crystal  system  functional  remark  result
M-phase (P21/c) HfO2 (001) film with 6 layers of metal ions and vacuum on both sides  2 HCl adsorbed on each surface per 26 Å² cell  LDA on r2SCAN+rVV10 geometries  not checked against measurements; sensitive to the arrangement of H  magnitude of the vacuum potential step across the slab 0.00 eV
M-phase (P21/c) ZrO2 (111) film with 5 layers of metal ions and vacuum on both sides  4 O replaced by NH on each surface per 49 Å² cell  r2SCAN on r2SCAN+rVV10 geometries  not checked against measurements; sensitive to the arrangement of H  magnitude of the vacuum potential step across the slab 0.00 eV
a free-standing (010) film of 6 cation layers cut from monoclinic (P21/c) Hf0.5Zr0.5O2  Hf and Zr in alternate planes, with 2 HF taken up on each face per 27 Å² cell  HSE06 on r2SCAN+rVV10 geometries  not checked against measurements; sensitive to the arrangement of H  magnitude of the vacuum potential step across the slab 0.02 eV; Δ(E_vac − E_VBM) relative to the bare film (bulk VBM, mean of the two faces) -0.55 eV
a free-standing (110) film of 8 cation layers cut from cubic (fluorite, Fm-3m) CeO2  with 6 H2O taken up on each face per 42 Å² cell  r2SCAN+rVV10  not checked against measurements; some molecules are loosely bound and turn easily; sensitive to the arrangement of H  magnitude of the vacuum potential step across the slab 0.00 eV; Δ(E_vac − E_VBM) relative to the bare film (bulk VBM, mean of the two faces) 1.53 eV
β-Ga2O3(100) slab in vacuum (6 cation layers, bulk space group C2/m)  indexed with a = 12.2 Å, b = 3.0 Å, c = 5.8 Å, (2×1) slab, each surface with 2 adsorbed NH3 per 35 Å²  r2SCAN on r2SCAN+rVV10 geometries  not checked against measurements; some molecules are loosely bound and turn easily; sensitive to the arrangement of H  magnitude of the vacuum potential step across the slab 0.00 eV
free-standing rock-salt (Fm-3m) MgO(110) slab with 10 cation layers  cell: 2×2, cell area: 50 Å², H2O uptake: 1 per face per cell  r2SCAN+rVV10  not checked against measurements; sensitive to the arrangement of H  magnitude of the vacuum potential step across the slab 0.01 eV; Δ(E_vac − E_VBM) relative to the bare film (bulk VBM, mean of the two faces) 0.02 eV
free-standing (100)-cut slab of Pbca TiO2 (brookite) containing 6 layers of metal atoms  orientation given for a 9.2 × 5.4 × 5.1 Å bulk cell, each surface carrying 4 adsorbed H2O per 28 Å²  PBEsol on r2SCAN+rVV10 geometries  not checked against measurements; some molecules are loosely bound and turn easily; sensitive to the arrangement of H  magnitude of the vacuum potential step across the slab 0.01 eV
a free-standing (0001) film of 8 cation layers cut from α (corundum, R-3c) Al2O3  indexed on a 4.8 × 4.8 × 13.0 Å cell, with 3 H2O taken up on each face per 20 Å² cell  PBEsol on r2SCAN+rVV10 geometries  not checked against measurements; sensitive to the arrangement of H  magnitude of the vacuum potential step across the slab 0.01 eV